When a two-dimensional crystal of WSe2 (biaxially strained in plane by +1%) is calculated with GFN1-xTB (tight binding), the energy relative to the unstrained cell is 2.352 meV/atom and the mean in-plane stress, positive in tension is 1.182 N/m.

We ran rigid-ion Morse (force field) on SnSiO4 (Cmmm) (-3% biaxial strain in the (100) plane) and found that its energy relative to the unstrained cell is 25.43 meV/atom and its mean in-plane stress, positive in tension is -14.06 GPa.

When PtTiSi (Pnma) (+0.8% equibiaxial strain in (001)) is calculated with r²SCAN, the energy relative to the unstrained cell is 2.161 meV/atom and the mean in-plane stress, positive in tension is 2.811 GPa.

When GaInAsSb (Pmm2) (uniaxially strained by -2.25% along [010]) is calculated with PBEsol, the energy relative to the unstrained cell is 3.717 meV/atom and the uniaxial stress, positive in tension is -1.836 GPa.